With r2SCAN+D3(BJ), we obtain for C$_{10}$H$_{10}$O$_4$Se$_2$ (space group No. 2) a volume of 10.2 Å³ per atom. Calculations on Rh3Cu2 (space group R-3m) with r2SCAN meta-GGA yield a volume of 13.0 Å³ per atom. Calculations on Hf5C4O (space group R-3m) with DFT (PBEsol) yield a volume of 12.2 Å³ per atom. With HSE06 hybrid DFT, we obtain for Au$_2$Ag$_6$Sb (space group No. 71) a volume of 18.5 Å³ per atom. Calculations on Ti3S4SeTe (space group P3m1) (at 8 GPa) with rev-vdW-DF2 yield a volume of 17.8 Å³ per atom. Calculations on Rb3SbO4 (space group Imm2) with DFT (PBEsol) yield a volume of 24.1 Å³ per atom. Calculations on Fe$_2$Ge$_4$SeTe$_5$ (space group No. 12) with DFT (PBEsol) yield a volume of 22.7 Å³ per atom. With DFT (PBEsol), we obtain for MnFe3 (space group Pmmn) a volume of 9.9 Å³ per atom. With HSE06+D3, we obtain for ordered Bi$_2$Se$_{1.5}$Te$_{1.5}$ (space group No. 160) a volume of 31.6 Å³ per atom. With DFT (PBEsol), we obtain for Cu2In (space group Pnma) a volume of 14.4 Å³ per atom. Calculations on Pd$_2$CrTe$_4$ (space group No. 12) (↑↑ spin arrangement) with r2SCAN meta-GGA yield a volume of 23.6 Å³ per atom. Calculations on Au$_2$SnBi (space group No. 8) with PET-OMat-S (machine-learned potential) yield a volume of 25.1 Å³ per atom. Calculations on Y$_4$Hf$_3$ (space group No. 139) with PET-OMat-S (machine-learned potential) yield a volume of 27.5 Å³ per atom. Calculations on Co$_3$Ni$_7$ (space group No. 38) with EAM (force field) yield a volume of 11.6 Å³ per atom. With OFR2, we obtain for Ba$_2$CaO$_3$ (space group No. 164) a volume of 18.2 Å³ per atom. Calculations on Hg$_3$Be$_2$S$_5$ (space group No. 160) (ε_[0001] = -3%, uniaxial) with PET-OMat-S (machine-learned potential) yield a volume of 21.4 Å³ per atom.